{"formula": "dihafnium silicide (Hf2Si)", "sg": "I4/mcm", "case": "Pd dopant on a Si site, 1 out of 8", "xc": "PBEsol", "substitutional energy [eV]": 1.57}
{"formula": "AsPN2F4", "sg": "Cm", "xc": "rVV10", "B0 [GPa]": 17}
{"formula": "NiAs-type IrSn", "sg": "P63/mmc", "xc": "PBEsol", "density of states N(E) averaged over approximately EF ± 0.2 eV [states/eV per atom]": 0.393, "Fermi-surface average of vF [10⁵ m/s]": 7.969}
{"formula": "BaCuSn(100) surface", "sg": "P4/nmm", "case": "slab thickness = 7.0 Å", "xc": "r2SCAN", "mean nearest-neighbour (NN) spacing [Å]": 2.866, "film thickness measured between the outermost atomic centers [Å]": 5.128, "minimum interatomic distance [Å]": 2.649}
{"formula": "L10 IrNb", "case": "Ag dopant on an Ir site, 1 out of 16", "xc": "HSEsol", "density of states N(E) averaged over approximately EF ± 0.4 eV [states/eV per atom]": 0.573}
{"formula": "Bi4OSTe4", "sg": "P2/m", "xc": "HSE06+D3(BJ)", "remark": "doubtful: the cell and its end members may not have kept one structure", "E_mix (ref. Bi2Te2S and Bi2Te2O, both R-3m) [meV per atom]": 23.67}
{"formula": "Ir2Si2Sr(100) surface", "sg": "I4/mmm", "case": "slab thickness = 4.1 Å", "xc": "HSE06", "E_vac − EF [eV]": 4.04}
{"formula": "S2Se6Sn3Ta", "sg": "P3m1", "xc": "optB86b-vdW", "density of states N(E) averaged over approximately EF ± 0.4 eV [states/eV per atom]": 0.225}
{"formula": "CoGeZr(001) surface", "sg": "Pnma", "case": "slab thickness = 3.6 Å", "xc": "PBEsol", "density of states N(E) averaged over approximately EF ± 0.2 eV [states/eV per atom]": 0.953}
{"formula": "Fe4Mn3", "sg": "R3", "case": "Pt dopant on a Fe site (site 2 of 2), 1 out of 20", "xc": "HISS", "density of states N(E) averaged over approximately EF ± 0.4 eV [states/eV per atom]": 0.310, "spin polarisation in the vicinity of the Fermi level [%]": -18.55, "total spin magnetic moment of the cell [Bohr magnetons]": 122, "maximum local spin moment [Bohr magnetons]": 4.282}
{"formula": "BaPdRhSb2(100) surface", "sg": "P4/nmm", "case": "slab thickness = 4.7 Å", "xc": "HSE06", "computed bandgap energy [eV]": 0.00}
{"formula": "full-Heusler Co2FeGe", "case": "Mg dopant on a Co site, 1 out of 16", "xc": "PBEsol", "density of states N(E) averaged over approximately EF ± 0.4 eV [states/eV per atom]": 1.028, "total spin magnetic moment of the cell [Bohr magnetons]": 41.72, "maximum local spin moment [Bohr magnetons]": 2.815}
{"formula": "pyrochlore lutetium digermanate", "sg": "Fd-3m", "case": "Ga dopant on a Ge site, 1 out of 8", "xc": "BEEF-vdW", "remark": "doubtful: it includes the strain energy of another functional's geometry", "substitutional energy [eV]": 1.50}
{"formula": "A15 Cr3Ir", "case": "Nb dopant on a Cr site, 1 out of 24", "xc": "MS-B86bl", "remark": "doubtful: it includes the strain energy of another functional's geometry", "substitutional energy [eV]": -0.15}
{"formula": "V2W(10-10) surface", "sg": "P-3m1", "case": "slab thickness = 3.7 Å", "xc": "HSEsol", "density of states N(E) averaged over approximately EF ± 0.2 eV [states/eV per atom]": 0.716}
{"formula": "Cu2GeTe4Zn", "sg": "I-42m", "xc": "PBEsol", "V/N [Å³/atom]": 26.6}
{"formula": "Al3RhRu2(110) surface", "sg": "P4/mmm", "case": "slab thickness = 6.3 Å", "xc": "PBEsol", "density of states N(E) averaged over approximately EF ± 0.2 eV [states/eV per atom]": 0.872}
{"formula": "Ge2MgO6Sn(001) surface", "sg": "C2/c", "case": "slab thickness = 8.0 Å", "xc": "LDA", "remark": "doubtful: it includes the strain energy of another functional's geometry", "E_surf [J/m2]": 1.03}
{"formula": "MgLa2Zn", "sg": "Fm-3m", "case": "(110) surface, 13.4 Å film", "xc": "r2SCAN", "mean nearest-neighbour (NN) spacing [Å]": 3.227, "film thickness measured between the outermost atomic centers [Å]": 11.33, "minimum interatomic distance [Å]": 3.113}
{"formula": "CrFe4Ir", "sg": "F-43m", "case": "neutral interstitial O, supercell of 24 atoms", "xc": "r2SCAN", "remark": "doubtful: the cells may differ in a second way, such as a distortion that only some of them made, so their differences needn't come from the stated change", "density of states N(E) averaged over approximately EF ± 0.4 eV [states/eV per atom]": 0.870, "spin polarisation in the vicinity of the Fermi level [%]": -43.07, "total spin magnetic moment of the cell [Bohr magnetons]": 29.29, "maximum local spin moment [Bohr magnetons]": 2.839}
{"formula": "Al5Pt", "sg": "I4/mcm", "case": "Au dopant on a Pt site, 1 out of 4", "xc": "LDA", "remark": "doubtful: it includes the strain energy of another functional's geometry", "substitutional energy [eV]": 1.87}
{"formula": "CaIrRuSi2(100) surface", "sg": "I-4m2", "case": "slab thickness = 4.1 Å", "xc": "r2SCAN+SOC", "density of states N(E) averaged over approximately EF ± 0.2 eV [states/eV per atom]": 0.644}
{"formula": "RbNbCl6", "sg": "R-3m", "case": "(11-20) surface, 19.2 Å film", "xc": "LDA", "EA [eV]": 5.43}
{"formula": "BCa3O3P", "sg": "P63/mmc", "case": "Ge dopant on a B site, 1 out of 6", "xc": "LDA", "remark": "doubtful: it includes the strain energy of another functional's geometry", "substitutional energy [eV]": 4.48}
{"formula": "AlCHf2 MAX phase(11-20) surface", "case": "slab thickness = 4.9 Å", "xc": "r2SCAN", "E_vac − EF [eV]": 3.62}
{"formula": "MgPt3O6", "sg": "Cmmm", "case": "Na substituting for Mg, 1 in 6", "xc": "r2SCAN-L", "remark": "doubtful: it includes the strain energy of another functional's geometry", "substitutional energy [eV]": 2.42}
{"formula": "CoGeMgRu(110) surface", "sg": "F-43m", "case": "slab thickness = 18.8 Å", "xc": "SevenNet-l3i5 (machine-learned potential)", "E_surf [J/m2]": 1.40}
{"formula": "BrHSSr(11-20) surface", "sg": "P63mc", "case": "slab thickness = 7.0 Å", "xc": "HSE06", "ionization potential [eV]": 6.06}
{"formula": "Cd2Pb4S3Se3(010) surface", "sg": "C2/m", "case": "slab thickness = 12.4 Å", "xc": "r2SCAN", "E_surf [J/m2]": 0.32}
{"formula": "CuInAl4O8", "sg": "F-43m", "case": "neutral Al-on-In antisite, 56-atom cell, from the pure elements", "xc": "SCAN+rVV10", "remark": "doubtful: it includes the strain energy of another functional's geometry", "E_form [eV]": -3.66}
{"formula": "AgPt8(10-10) surface", "sg": "P-31m", "case": "slab thickness = 8.3 Å", "xc": "rVV10", "E_vac − EF [eV]": 5.54}
{"formula": "Ir6NbV", "sg": "P-6m2", "xc": "r2SCAN", "mass density [g/cm^3]": 18.79, "mean nearest-neighbour (NN) spacing [Å]": 2.701, "cell parameter a [Å]": 5.489, "lattice constant c [Å]": 4.393, "average bond length from V to its 12 closest atoms [Å]": 2.723, "average bond length from Nb to its 12 closest atoms [Å]": 2.735}